First-principles data

LAK with a full core hole on r2SCAN geometries run on amorphous multicomponent oxide with In, Ga and Zn cations in a mole ratio of 3:1:2, O atom (neighbours Zn at 2.05 Å (which has 4 O), In at 2.08 Å (5 O), In at 2.13 Å (5 O), Zn at 2.21 Å (4 O); 2.48 Å from the defect) at an O vacancy (charge +2; the missing O was bonded to 2 In and 1 Zn; nearest metals Zn at 2.2 Å, In at 2.3 Å, In at 2.4 Å, Zn at 2.7 Å and In at 3.0 Å), convolved with a 1 eV broadening function, energies calibrated on the observed peak of ZnO (remark: such values missed their lab check; a learned potential made the glass; includes a lasting rearrangement of the glass) finished: O K-edge XANES onset energy at σ = 0.25 Mb = 531.40 eV, O K-edge absorption centroid position in the 528–548 eV window = 538.20 eV, 1st peak energy in O K-XANES (of 3 peaks) = 533.8 eV, position of the 2nd of 3 oxygen K-edge absorption peaks = 536.6 eV, E_peak (O K-edge absorption, peak 3 of 3) = 540.1 eV
DD-PBE0 on HSE06 geometries run on ordered Hf0.5Zr0.5O2 (Pc, #7), (Sc_Hf–Sc_Hf) defect complex, polar orthorhombic polymorph, (001) planes occupied alternately by hafnium and zirconium, defect with net charge -1, electron spin 1/2 and symmetry close to C1 (remark: this charge is never the stable one) finished: total hafnium spin population = 0.00 electrons, total oxygen spin population = 1.04 electrons, total scandium spin population = -0.02 electrons, total zirconium spin population = -0.02 electrons
r2SCAN ΔSCF run on wurtzite gallium nitride (P63mc, #186), (B_Ga–Be_i) defect complex, charge 0, atom: Be with 2 N at 1.64 to 1.66 Å, 1 B at 2.00 Å and 1 Ga at 2.09 Å, part of the defect (remark: such values missed their lab check, which had only other elements) finished: Be 1s XPS chemical shift vs. Be on the Ga site (q = -1) = -0.16 eV
HSE06 run on interface model of orthorhombic Hf0.5Zr0.5O2(100) on a-SiO2, O atom (bonded to 2 Hf at 2.12 to 2.19 Å and 2 Zr at 2.14 to 2.29 Å; 2.4 Å from the defect's centre; 5.1 Å into the orthorhombic Hf0.5Zr0.5O2 from the interface) at an O vacancy (charge 0; 5.9 Å into the orthorhombic Hf0.5Zr0.5O2 from the interface) in a stack (remark: one small model of the interface; the alloy is an ordered stand-in) finished: IAO partial charge on O in the ground state = -0.78 e
r²SCAN run on O-vacancy–F complex near the SiO2/Si0.75Ge0.25(001) interface (Si0.75Ge0.25 strained to Si), a-SiO2 side of interface 1, d = 5.6 Å (remark: one site in one model; shallow levels aren't counted) finished: thermodynamically stable charge state for EF at the Si0.75Ge0.25 valence band maximum = 1 e, stable charge q at the Si0.75Ge0.25 conduction-band edge Fermi level position = 0.00 e
transition-state theory on r2SCAN+rVV10 run on BSG (Si30B8O72, B:Si = 4:15), reaction B-O + HCl → B-Cl + H-O of one molecule with one B-O bond, for one 1.36 Å bond taken as typical, with O (linking 1 B and 1 Si at 149°) displaced from the attacked B (3-fold coordinated by O) (remark: not checked against measurements; the glass is a bond-switching model; the attacked bond doesn't fully break; no tunnelling or back reaction) finished: lg A at 900 °C (prefactor A in s⁻¹, incl. ZPVE contribution) = 12.1
ωB97M-V/C-PCM//B3LYP-D4 run on OH⁻ attack on an In(OH)2(H2O)-PH2 cluster representing InP with In–P bond rupture in aqueous medium, hydrolysis reaction, 3 additional explicit waters, etchant concentration 1 mol/L (remark: this method missed its lab check; the metal has fewer neighbors than in many solids, so may react far more easily than its film; the metal may hold too few waters; ωB97M-V's barriers on metals are below measured ones) finished: maximum Gibbs energy rise from the reactants or any minimum to a later transition state at 25 °C = 108.3 kJ/mol, log10 of the Eyring rate constant per bond (s⁻¹) at 25 °C and 1 M etchant = -6.2
r²SCAN run on A-type lanthanum oxide, Ga_La center finished: nearest-neighbour distance dNN of Ga (neighbour: O), charge +2 = 1.84 Å, magnitude of the Ga displacement from its lattice site for defect charge +2 = 0.57 Å, nearest-neighbour distance dNN of Ga (neighbour: O), charge 0 = 1.86 Å, magnitude of the Ga displacement from its lattice site for defect charge 0 = 0.78 Å, nearest-neighbour distance dNN of Ga (neighbour: O), charge -2 = 2.15 Å, magnitude of the Ga displacement from its lattice site for defect charge -2 = 0.40 Å
HSE06 ΔSCF on HSE06+D3(BJ) geometries run on single-layer WSe2 with an amorphous HfO2 overlayer, Hf atom (bonded to 6 O at 2.06 to 2.29 Å and 1 Cl at 2.47 Å; bonded to the added Cl; 2.7 Å into the amorphous HfO2 from the interface) at an O dangling bond (backed by two Hf) with Cl in place of the O (charge 0; 0.9 Å into the amorphous HfO2 from the interface) in a stack (remark: atoms' shifts narrowly missed their lab check; one small model of the interface; the frozen core made Hf's shifts 21% too large in test molecules) finished: Hf 4f core-level shift relative to the same atom in the defect-free structure = -0.11 eV
r2SCAN with half a core hole run on amorphous In-Zn oxide (In:Zn = 5:1), O atom (neighbours In at 2.12 Å (which has 6 O), In at 2.15 Å (5 O), In at 2.18 Å (6 O)), defect-free, quenched sample 1, 1 eV broadening, energy scale calibrated to ZnO's measured peak (remark: such values missed their lab check; a learned potential made the glass) finished: O K-edge XANES onset energy at σ = 0.25 Mb = 530.69 eV, O K-edge absorption centroid position in the 528–548 eV window = 538.12 eV, 1st peak energy in O K-XANES (of 2 peaks) = 533.1 eV, position of the 2nd of 2 oxygen K-edge absorption peaks = 538.9 eV
r2SCAN-D4//ωB97X-D3(BJ) run on reaction BBr3(g) + SiH2Cl2(g) → BBr2SiHCl2(g) + HBr(g) (remark: not checked against measurements) finished: heat of reaction ΔH at 298 K = 74.7 kJ/mol
r²SCAN run on Ga solute at the Σ3 (112)[1-10] STGB in fcc Cu, Γ = 1/0.63 atoms/nm² (remark: only its sign was checked against measurements) finished: Rice-Wang strengthening energy per solute atom (positive = strengthening, negative = embrittling), solute left at its as-cleaved site = -0.39 eV, ΔW_sep (solute at its as-cleaved surface site) = -0.10 J/m2